{"formula": "Si(100)-(2×1) with one OH and one H per dimer, all OH on the same side of the dimer row", "case": "reaction O-H* + O-Si(SiCl3)Cl2* → (O)2Si(SiCl3)Cl* + HCl (later ligand exchange; following O-H* + Si2Cl6 → O-Si(SiCl3)Cl2* + HCl; the grafted Si is bonded to one O of the surface; SiCl3 = trichlorosilyl), slab model with a 1.18 nm² lateral cell", "xc": "transition-state theory on rev-vdW-DF2//r²SCAN+rVV10", "remark": "r2SCAN+rVV10 missed its lab check on barriers; may be largely strain", "log10 of k in 1/s for the activated step at a temperature of 100 °C": -2.8, "log10 of k in 1/s for the activated step at a temperature of 200 °C": 0.2, "log10 of k in 1/s for the activated step at a temperature of 300 °C": 2.1, "log10 of k in 1/s for the activated step at a temperature of 400 °C": 3.5}
{"formula": "α-cristobalite SiO2(101) surface with 4.9 single silanol groups/nm²", "case": "reaction O-AlMe2* + NH2 → O-AlMe(CH2)* + NH3 (hydrogen abstraction by a radical; following O-H* + AlMe3 → O-AlMe2* + CH4; the grafted Al is bonded to one O and one OH of the surface), simulation box cross-sectional area: 1.63 nm2", "xc": "transition-state theory on r²SCAN+rVV10", "remark": "not checked against measurements; depends by tenths of an eV on whether the radical is hydrogen-bonded; depends on whether the radical takes a hydrogen bond", "log10 surface reaction rate constant (s⁻¹, from the adsorbed state, 300 °C)": 11.1, "log10 surface reaction rate constant (s⁻¹, from the adsorbed state, 400 °C)": 11.3}
{"formula": "β-Si3N4(10-10) with 4.5 NH2 and 4.5 NH per nm²", "case": "etch step (*N)3Si(NH2) + HF(g) + NH3(g) → (*N)3SiF + NH3(g) + NH3(g) (HF replacing NH2, with NH3 as the proton's relay), 1.32 nm² cell", "xc": "transition-state theory on HSE06-D3(BJ)//r²SCAN+rVV10 with a ωB97M-V cluster correction", "remark": "r2SCAN+rVV10 missed its lab check on barriers", "log10 of the rate constant of crossing the barrier in s⁻¹ (from an intermediate, 25 °C)": 0.7, "log10 of the rate constant of crossing the barrier in s⁻¹ (from an intermediate, 250 °C)": 6.5, "log10 of the rate constant of crossing the barrier in s⁻¹ (from an intermediate, 600 °C)": 9.7}
{"formula": "NiAl(110) with 6.5 chlorine atoms per square nanometre on the terrace", "case": "etch step *NiCl + *Cl → NiCl2(g) (the Ni is an adatom, and takes Cl from the terrace), periodic surface cell, 0.92 nm² in area", "xc": "transition-state theory on r²SCAN+rVV10", "remark": "not checked against measurements; the products lie above the transition state", "log10 of the rate constant of the barrier-crossing step at 25 °C, with k in s⁻¹": 8.8, "log10 of the rate constant of the barrier-crossing step at 250 °C, with k in s⁻¹": 10.4, "log10 of the rate constant of the barrier-crossing step at 600 °C, with k in s⁻¹": 11.3}
{"formula": "otherwise hydrogen-terminated Si(001) 2x1 surface with rebonded SB-type steps", "case": "reaction Si2H6(g) → Si2H5* + H* (dissociative adsorption) at two neighbouring rebonded atoms at a step's foot (bare Ge and bare Ge), slab model with a 4.73 nm² lateral cell", "xc": "transition-state theory on r²SCAN+rVV10", "remark": "this method missed its lab check on barriers", "log10 k_ads→TS (k in s⁻¹) at 800 °C": 11.6, "log10 k_ads→TS (k in s⁻¹) at 1000 °C": 11.6}
{"formula": "H-terminated Ge(001)-(2×1) under −1.5% in-plane strain", "case": "reaction H* + H* → H2(g) (recombinative desorption; both atoms leave one Ge atom) with both atoms from the first of two neighbouring top atoms that aren't dimerised (GeH-H and GeH-H), slab model with a 2.48 nm² lateral cell", "xc": "transition-state theory on r²SCAN+rVV10", "remark": "this method missed its lab check on barriers", "log10 of k in 1/s for the activated step at a temperature of 300 °C": -0.3, "log10 of k in 1/s for the activated step at a temperature of 400 °C": 1.8, "log10 of k in 1/s for the activated step at a temperature of 500 °C": 3.3}
{"formula": "H-covered Si(001)-2×1, with one Sn atom just under the site", "case": "reaction H* + H* → H2(g) (recombinative desorption) at the two atoms of one dimer (Si-H and Si-H), 2.36 nm² cell", "xc": "transition-state theory on HSE06-D3(BJ)//r²SCAN+rVV10", "remark": "r2SCAN+rVV10 missed its lab check on barriers", "log10 of k in 1/s for the activated step at a temperature of 400 °C": -5.4, "log10 of k in 1/s for the activated step at a temperature of 600 °C": -1.0, "log10 of k in 1/s for the activated step at a temperature of 800 °C": 1.7, "log10 of k in 1/s for the activated step at a temperature of 1000 °C": 3.5}
{"formula": "4H-polytype SiC, (000-1) surface with bilayer steps, remaining dangling bonds terminated by H", "case": "reaction NH2* → NH* + H* (decomposition of an adsorbed fragment; the group's H moves to a surface Si atom that is two bonds from its site) at two neighbouring atoms of a step's edge (Si-NH2 and bare Si), slab model with a 2.62 nm² lateral cell", "xc": "transition-state theory on HSE06-D3(BJ)//r²SCAN+rVV10 with a CCSD(T) cluster correction", "remark": "r2SCAN+rVV10 missed its lab check on barriers", "log10 of k in 1/s for the activated step at a temperature of 1100 °C": 6.3, "log10 of k in 1/s for the activated step at a temperature of 1350 °C": 7.3, "log10 of k in 1/s for the activated step at a temperature of 1600 °C": 8.0}